* am-HfO2 with a surface OH concentration of 6.7 per nm², surface Hf atom (bonded to 7 O; 2.5 Å below the adsorbate-free surface's top heavy atom) beside intact adsorbed AlMe3, areal coverage of 0.84 per square nanometer: r2SCAN on r2SCAN+rVV10 geometries (remark: one small patch, and a learned potential made the glass; a bond of the surface opens) Bader charge of Hf (ground state) 2.66 e, Bader charge of Hf (with the core hole, counting its charge) 2.81 e